revTPSS run on ordered Sr0.25Ba0.75S (P4/mmm, No. 123) (remark: doubtful: it includes the strain energy of another functional's geometry) finished: E_form = -2.21 eV/atom
DFT (r2SCAN) run on In2Ga5AlAs8 (P3m1) finished: E_form = -0.43 eV/atom
hybrid DFT (HSE06) run on ordered Mg0.25Hg0.75S (I-42m, No. 121) finished: E_form = -0.57 eV/atom
DFT-LDA run on AgAlSiTeSe3 (P1, No. 1) finished: E_form = -0.42 eV/atom
DFT (r2SCAN) run on Ca3GeO5 (P-43m, No. 215) finished: E_form = -2.77 eV/atom
WC run on ordered CsMg0.5Cd0.5As0.75P0.25 (Fmm2, No. 42) (remark: doubtful: it includes the strain energy of another functional's geometry) finished: E_form = -0.68 eV/atom
hybrid DFT (HSE06) run on CsLiHgS2 (I-4m2, No. 119) finished: E_form = -0.97 eV/atom
DFT (r2SCAN) run on BeSiBi2 (I-42d, No. 122) finished: E_form = 0.29 eV/atom
rev-vdW-DF2 run on La2Sc2InN5 (R3m, No. 160) (remark: doubtful: it includes the strain energy of another functional's geometry) finished: E_form = -1.29 eV/atom
DFT (PBEsol) run on ordered Mg0.5Cd0.25Zn0.25O (P-4m2, No. 115) finished: E_form = -1.93 eV/atom
DFT-LDA run on CdNiC2O6 (R-3, No. 148) (remark: doubtful: it includes the strain energy of another functional's geometry) finished: E_form = -1.41 eV/atom
DFT (PBEsol) run on BaSc2HfO6 (R3, No. 146) finished: E_form = -3.43 eV/atom
DFT (PBEsol) run on MgGaPd2 (Fm-3m, No. 225) finished: E_form = -0.71 eV/atom
DFT (PBEsol) run on WMoIrCu (Pmmm) finished: E_form = 0.06 eV/atom
hybrid DFT (HSE06) run on Ca3ZnAl3In2 (P-62m, No. 189) (remark: doubtful: it includes the strain energy of another functional's geometry) finished: E_form = -0.31 eV/atom
PET-MAD-S 1.6+D3(BJ) (machine-learned potential) run on ordered Al0.25In0.75Sb (P-43m, No. 215) finished: E_form = -0.20 eV/atom